(101)-oriented alpha-cristobalite SiO₂ with 4.9 Q3 Si-OH surface sites per nm², band of the O-H stretch of OH bonded to Si and Zr (one mode per cell) at the reacting site before the step Zr-O-H* + Hf(NMe2)4 → Zr-O-Hf(NMe2)3* + HNMe2 (earlier: ZrCl4 binds at O-H and loses Cl as HCl, then H2O replaces the grafted group's Cl with OH, releasing HCl (three times)), simulation cell of 1.6 nm²
functional: rev-vdW-DF2
mean bond distance of the stretching bonds: 0.979 Å